Calculated properties

Compound & Symmetry & Method & Energy width ΔE of the hyperbolic window [eV] & ⟨ε$_{2}$^inter⟩ (800–2500 nm) \\
\hline
monoclinic Ca$_{2}$Au$_{2}$ZnIn$_{3}$ & Cm & r2SCAN & 0.00 & 32 \\
tetragonal La$_{4}$PdIn$_{3}$ & P4/mmm & r2SCAN & 0.00 & 35 \\
BaAg2Sb2 & P4/nmm & r²SCAN+rVV10 & 0.59 & 11 \\
La5InGa4 & P4/mmm & r2SCAN & 0.00 & 41 \\